DFT results

Formula, Space group, Case, Method, Remark, Result
h-BN, -, "Mg_B–H_i pair, at the measured lattice, charge 0, atom: Mg with 4 N at 1.91 to 2.16 Å and 1 H at 2.00 Å, part of the defect", r²SCAN ΔSCF, "such values missed their lab check, which had only other elements; the frozen core may make Mg's shifts 10 to 20% too large", core-level Mg 2p binding-energy shift (relative to Mg on B's site at charge -1) 2.46 eV; initial-state part of the Mg 2p shift (relative to Mg on B's site at charge -1) 2.42 eV; final-state (screening) part of the Mg 2p shift (relative to Mg on B's site at charge -1) 0.04 eV
tetragonal SrTiO3, #140, "Mg_Ti–H_i pair, charge -1, atom: Mg with 6 O at 1.95 to 2.08 Å and 1 H at 1.98 Å, part of the defect", HSE06 ΔSCF on r²SCAN geometries, "such values missed their lab check, which had only other elements; the frozen core may make Mg's shifts 10 to 20% too large", core-level Mg 2p binding-energy shift (relative to Mg on Ti's site at charge -2) 0.18 eV